Simulation summary

| Compound | Symmetry | Theory | Volume per atom [Å³ per atom] |
|---|---|---|---|
| Zr2NbN3 | Immm | HISS | 11.4 |